{"formula": "C1 Ge1 Ti2", "sg": "P63/mmc", "case": "same cell size and shape as Ti2CS", "xc": "GGA-PBEsol", "mean nearest-neighbour (NN) spacing [Å]": 2.211, "mean distance between the germanium site and the 6 closest atoms [Å]": 2.521}
{"formula": "As1 K1 Zn1", "sg": "P63/mmc", "case": "same cell size and shape as KZnSb", "xc": "GGA-PBEsol", "mean nearest-neighbour (NN) spacing [Å]": 2.960, "mean distance between the arsenic site and the 3 closest atoms [Å]": 2.598}
{"formula": "Ag (elemental silver)", "sg": "Fm-3m", "case": "[110]–[001] shear strain: +1.5%", "xc": "GGA-PBEsol", "mean nearest-neighbour (NN) spacing [Å]": 2.850, "minimum first-shell distance around Ag [Å]": 2.850, "distance from silver to the furthest atom in its first coordination sphere [Å]": 2.881}
{"formula": "Au3 Mo1", "sg": "Fm-3m", "xc": "GGA-PBEsol", "remark": "not the ground state; doubtful", "mean nearest-neighbour (NN) spacing [Å]": 2.784, "average nearest-neighbor distance around Mo (CN = 8) [Å]": 2.784}
{"formula": "CdCl2", "sg": "R-3m", "case": "+2.4% uniaxial strain along [11-20], other dimensions held", "xc": "PBE+D3(BJ)", "mean nearest-neighbour (NN) spacing [Å]": 2.647, "minimum first-shell distance around Cd [Å]": 2.647, "distance from cadmium to the furthest atom in its first coordination sphere [Å]": 2.676}
{"formula": "Cr3Si-type Mo3Ir", "case": "same cell size and shape as Nb3Ir", "xc": "GGA-PBEsol", "mean nearest-neighbour (NN) spacing [Å]": 2.631, "mean distance between the molybdenum site and the 14 closest atoms [Å]": 2.970}
{"formula": "Ge1 Si1 Ta1", "sg": "P4/nmm", "case": "same cell size and shape as WGeSi", "xc": "GGA-PBEsol", "mean nearest-neighbour (NN) spacing [Å]": 2.618, "mean distance between the tantalum site and the 10 closest atoms [Å]": 2.663}
{"formula": "Ag1 Mo1", "sg": "P4/nmm", "case": "same cell size and shape as WMo", "xc": "GGA-PBEsol", "mean nearest-neighbour (NN) spacing [Å]": 2.629, "mean distance between the silver site and the 8 closest atoms [Å]": 2.763}
{"formula": "MoW2", "sg": "I4/mmm", "case": "on the lattice of NbW2", "xc": "GGA-PBEsol", "mean nearest-neighbour (NN) spacing [Å]": 2.762, "mean distance between the molybdenum site and the 8 closest atoms [Å]": 2.762}
{"formula": "PbSe", "sg": "Fm-3m", "case": "on the lattice of BaSe", "xc": "GGA-PBEsol", "mean nearest-neighbour (NN) spacing [Å]": 3.275, "mean distance between the lead site and the 6 closest atoms [Å]": 3.275}
{"formula": "rock-salt BaTe", "sg": "Fm-3m", "case": "+2% biaxial strain in the (110) plane, other dimensions held", "xc": "GGA-PBEsol", "mean nearest-neighbour (NN) spacing [Å]": 3.509, "minimum first-shell distance around Te [Å]": 3.509, "distance from tellurium to the furthest atom in its first coordination sphere [Å]": 3.544}
{"formula": "Al2Mo", "sg": "I4/mcm", "case": "on the lattice of Al2Cu", "xc": "GGA-PBEsol", "mean nearest-neighbour (NN) spacing [Å]": 2.510, "mean distance between the molybdenum site and the 10 closest atoms [Å]": 2.529}